DFT results

an interstitial O defect in the near-interface region of a SiO2/4H-SiC(1-100) stack (0.1 Å inward from interface 2 in amorphous SiO2, bonded to 1 C + 2 Si at q = +2 and to 2 Si at q = -2) was studied in r²SCAN (remark: one site in one model; shallow levels aren't counted; its rebonding leaves an atom further out short of a bond; its depth differs with its charge), where its most stable defect charge state at the valence-band edge of 4H-SiC equals 1 e and its stable charge state for EF at the 4H-SiC conduction band minimum equals -2 e.
a Ge vacancy near the SiO2 interface with fully relaxed (001)-oriented Si0.25Ge0.75 (3.3 Å into Si0.25Ge0.75 from interface 2, local environment 3 Ge + 1 Si) was studied in HSE (remark: one site in one model; a metastable level; the defect moves or rebonds away from this site; its rebonding leaves an atom further out short of a bond; not converged with the cell's size; this method missed its lab check), where its (-3/-4) charge transition level above the VBM of Si0.25Ge0.75 equals 0.49 eV, its Ec − E(-3/-4), Si0.25Ge0.75 equals 0.35 eV, its E(-3/-4) − EV, with EV of amorphous SiO2 equals 4.86 eV and its separation between the amorphous SiO2 conduction-band edge and the -3/-4 trap level, EC − Et equals 2.61 eV.
Within r2SCAN on HSE06 geometries, a scandium atom occupying a hafnium lattice site neighboring a carbon atom occupying an oxygen lattice site (Sc_Hf–C_O) in m-HfO2 (charge 0, spin 1/2, on the O site with 3 Hf at a mean 2.08 Å, about C1 symmetry, nucleus: O with 3 Hf at 2.04 to 2.11 Å, 2.73 Å from the atom with the most spin) is found to have a ¹⁷O CQ of 0.87 MHz and an integrated spin magnetization in the atom's Voronoi volume of 0.041 electrons.
one B atom on free-standing monolayer 1H-WS2 with a double S vacancy spanning both faces at minimum separation (at its landing site) was studied in r2SCAN+rVV10, where its frozen-sheet ν̃_harm of the highest guest mode equals 723 cm^-1, its harmonic frequency of the adsorbate's 2nd highest mode (frozen substrate) equals 540 cm^-1 and its harmonic vib. freq. of the guest (3rd highest, fixed host) equals 497 cm^-1.
Interstitial Cr in Dy2O3 [Ia-3] was studied in r2SCAN with HSE06 band edges (remark: a lower state may be missing; less sure for a partly filled d or f shell; the host's gap may be too narrow), where its (+2/+1) CTL above the VBM equals 4.00 eV, its (+2/+1) CTL below the CBM equals 1.45 eV, its (+1/0) CTL above the VBM equals 4.70 eV and its (+1/0) CTL below the CBM equals 0.75 eV.
Within rev-vdW-DF2, the reaction Rh(EtCp)(chd)* → Rh(chd)* + (EtCp)* on Rh(211) precovered with 7.9 O per nm² (1.78 nm² cell, chd: 1,3-cyclohexadiene) (remark: this method missed its lab check on clean surfaces' barriers; a lower path may have been missed) is found to have a TS energy vs. gas-phase reactant of -0.69 eV.
Within PBEsol ΔSCF on r2SCAN geometries, a titanium atom occupying a silicon lattice site neighboring a phosphorus atom occupying a carbon lattice site (Ti_Si–P_C) in 4H-SiC (4H polytype, charge +1, on the C site with 4 Si at 1.89 Å and the Si site with 4 C at 1.88 to 1.89 Å, atom: Ti with 4 C at 1.98 to 2.31 Å, 1 P at 2.39 Å and 3 Si at 2.64 Å, part of the defect) (remark: such values missed their lab check, which had only other elements) is found to have a Ti 2p BE shift referenced to the titanium-on-silicon defect with charge 0 of 0.03 eV.
Within r2SCAN+rVV10, a freestanding (100)-oriented nonpolar Pbcn Hf0.5Zr0.5O2 thin film with a thickness of 6 cation layers (indices defined for lattice constants 4.9, 5.7, 5.2 Å, hafnium and zirconium occupying alternate planes, double-sided adsorption with 1 H2O per side in a 30 Å² cell) (remark: this method missed its lab check; the bare film is only metastable) is found to have a ΔE_ads per H2O vs. the bare slab (exothermic if negative) of -2.222 eV.